At the r2SCAN level, K3BiO3 (I-43m) shows a shear modulus μ of 16 GPa and a Young's modulus of 40 GPa.